formula, system, functional, remark, result
RuAl(110) with 1.0 Cl per nm² on its terrace, "etch step *AlCl2 + *Cl → AlCl3(g) (the Al is an adatom, and takes Cl from the terrace), 1.00 nm² cell", r²SCAN+rVV10, not checked against measurements; r2SCAN+rVV10's magnetism here may be an artefact, "reaction energy (to the separated products) 2.67 eV; reaction energy (to the adsorbed products, before desorption) 0.11 eV; desorption energy of the gaseous product 2.55 eV"
dissociation step cyclo[CH2CHCHCHCHCH]_ads → C6H6_ads + H_ads on the Mo(110) slab, -, optB88-vdW//rev-vdW-DF2, not checked against measurements, reaction energy (each species adsorbed separately) -0.87 eV
reaction Ti(CH3NCH2)* → Ti* + CH3NCH2* on Al-terminated γ-TiAl(110), -, RPBE//rev-vdW-DF2, this method puts whole depositions too far uphill, reaction energy (each species adsorbed separately) 1.29 eV
H-covered Si(111) with one adatom bound to each topmost Si, "etch step (*Si)3SiBr + HF(g) → (*Si)2SiBrF + *SiH (HF breaking the Si-Si back bond), 1.15 nm² supercell", r²SCAN+rVV10, not checked against measurements; other bonds change too, reaction energy (from the separated reactants to the product) -0.17 eV
"Ru(0001) surface reaction step RuF5(s) + AlH3(s) → AlH3F(s) + RuF4(s), with (s) denoting an adsorbed surface species", -, rev-vdW-DF2, this method puts whole depositions too far uphill, reaction energy (each species adsorbed separately) -2.23 eV
amorphous HfO2 with 6.7 OH per nm², "reaction O-H* + Hf(NMe2)4 → O-Hf(NMe2)3* + HNMe2 (Hf(NMe2)4 = tetrakis(dimethylamido)hafnium) at a full inhibitor layer of butanethiol (bound by BuSH + OH* → C4H9S* + H2O; 3.3 per nm²), less one molecule per cell,, 1.19 nm² cell", HSE06-D3(BJ)//r²SCAN+rVV10, not checked against measurements; one patch of a glass that a learned potential made, reaction energy (from the separated reactants to the adsorbed products) -1.93 eV
the reaction CH3O* → HCHO* + H* on Ni-terminated δ-Ni2Si(100) (axes b < a < c), -, r²SCAN+rVV10//rev-vdW-DF2, not checked against measurements, reaction energy (each species adsorbed separately) 0.66 eV
*Ir(CH2CHCH) → *Ir + *CH2CHCH on Ir(111), -, rev-vdW-DF2, this method puts whole depositions too far uphill, reaction energy (each species adsorbed separately) 0.17 eV